DFT results

At the PBEsol level, AlAgF6 (R-3) (-2% [0001] uniaxial strain) shows an elastic strain energy of 1.070 meV per atom and a stress along the uniaxial loading direction (positive for tension) of -1.187 GPa.
At the PBEsol level, MgSn3PbSe5 (Cm) (+1% [001] uniaxial strain) shows an elastic strain energy of 0.366 meV per atom and a stress along the uniaxial loading direction (positive for tension) of 0.475 GPa.
At the PBEsol level, rhombohedral perovskite LaNiO3 (+2.4% [1-100] uniaxial strain) shows an elastic strain energy of 1.881 meV per atom and a stress along the uniaxial loading direction (positive for tension) of 3.364 GPa.
At the LDA level, thortveitite-type In2Ge2O7 (C2/m) (-1.2% biaxial strain in the (100) plane) shows an elastic strain energy of 2.036 meV per atom and an avg. in-plane stress (+ = tension) of -1.896 GPa.
According to SevenNet-l3i5 (machine-learned potential), CaMnSb2 (P4/nmm) (+3% biaxial strain in (001), no Poisson relaxation) has an elastic strain energy of 13.57 meV per atom and an avg. in-plane stress (+ = tension) of 2.755 GPa.
At the MACE-MPA-0 (machine-learned potential) level, TiFe2Ga (Fm-3m) (under biaxial strain of +0.75% in the (001) plane) shows an elastic strain energy of 1.066 meV per atom and an avg. in-plane stress (+ = tension) of 1.822 GPa.
At the PET-OMat-S (machine-learned potential) level, hexagonal La2O3 (P-3m1) (-2% [11-20] uniaxial strain) shows an elastic strain energy of 1.503 meV per atom and a stress along the uniaxial loading direction (positive for tension) of -1.451 GPa.
According to PET-OMat-S (machine-learned potential), Pt2CoPdNi4Si4 (Amm2) (under biaxial strain of +0.5% in the (001) plane) has an elastic strain energy of 0.563 meV per atom and an avg. in-plane stress (+ = tension) of 1.437 GPa.
At the MACE-MPA-0 (machine-learned potential) level, Cr5Ir (P4/mmm) (+3% biaxial strain in the (001) plane) shows an elastic strain energy of 18.82 meV per atom and an avg. in-plane stress (+ = tension) of 8.136 GPa.
At the PET-OMAD-S (machine-learned potential) level, monoclinic BaBiO3 (C2/m) (under biaxial strain of +3% in the (001) plane) shows an elastic strain energy of 14.00 meV per atom and an avg. in-plane stress (+ = tension) of 4.563 GPa.
At the BEEF-vdW level, TiGeSe (P4/nmm) (+1% [100] uniaxial strain) shows an elastic strain energy of 0.859 meV per atom and a stress along the uniaxial loading direction (positive for tension) of 1.654 GPa.
According to PET-MAD-S 1.6 (machine-learned potential), Ti2Mo2CN (Imm2) (-4.5% biaxial strain in (100), no Poisson relaxation) has an elastic strain energy of 81.98 meV per atom and an avg. in-plane stress (+ = tension) of -26.04 GPa.
According to CHGNet 0.3.0 (machine-learned potential), ordered Hg0.2Mg0.8S (I-4) (+1.5% [110] uniaxial strain) has an elastic strain energy of 0.307 meV per atom and a stress along the uniaxial loading direction (positive for tension) of 0.204 GPa.
At the rigid-ion Morse (force field) level, Ti3SnO8 (P2) (+0.75% [100] uniaxial strain) shows an elastic strain energy of 0.485 meV per atom and a stress along the uniaxial loading direction (positive for tension) of 1.931 GPa.
At the rigid-ion Morse (force field) level, paraelectric BaAl2O4 (+1.2% [0001] uniaxial strain) shows an elastic strain energy of 1.115 meV per atom and a stress along the uniaxial loading direction (positive for tension) of 2.021 GPa.
According to r2SCAN+D3(BJ), C2H6Cd (P2_1/c) (shear strain of +6.75% between the [010] and [100] directions) has an elastic strain energy of 0.759 meV per atom and a shearing stress of 0.364 GPa.
At the PET-OMat-S (machine-learned potential) level, W2RuCo5 (Amm2) (-1.5% uniaxial strain along [010]) shows an elastic strain energy of 3.504 meV per atom and a stress along the uniaxial loading direction (positive for tension) of -6.205 GPa.
According to LDA, Pd6NiBi (P4/mmm) (-2% [001] uniaxial strain) has an elastic strain energy of 0.476 meV per atom and a stress along the uniaxial loading direction (positive for tension) of -0.904 GPa.
According to SevenNet-l3i5+D3(BJ) (machine-learned potential), C6Cl4S4 (P2_1/c) (+2.4% [001] uniaxial strain) (remark: doubtful: it relaxed to a cell whose proportions differ from the given one's by over 8%) has an elastic strain energy of 0.115 meV per atom and a stress along the uniaxial loading direction (positive for tension) of 0.048 GPa.
According to Stillinger-Weber (force field), Hg4ZnSe4Te (Imm2) (+2% biaxial strain in (001), no Poisson relaxation) has an elastic strain energy of 7.661 meV per atom and an avg. in-plane stress (+ = tension) of 2.117 GPa.
At the PET-OMat-S (machine-learned potential) level, δ′-NbN (P63/mmc) (+3% uniaxial strain along [11-20], other dimensions held) shows an elastic strain energy of 15.75 meV per atom and a stress along the uniaxial loading direction (positive for tension) of 14.82 GPa.
At the SG4 level, AgSbSe (Pnma) (+1.6% strain along [001], no Poisson relaxation) shows an elastic strain energy of 1.327 meV per atom and a stress along the uniaxial loading direction (positive for tension) of 0.958 GPa.
At the PBEsol level, SnGe2SiSe8 (P-4) (under biaxial strain of -0.5% in the (100) plane) shows an elastic strain energy of 0.242 meV per atom and an avg. in-plane stress (+ = tension) of -0.245 GPa.
According to PET-MAD-S 1.6+D3(BJ) (machine-learned potential), Ga3AlP2As2 (Fmm2) (+0.5% biaxial strain in the (100) plane) has an elastic strain energy of 0.577 meV per atom and an avg. in-plane stress (+ = tension) of 0.825 GPa.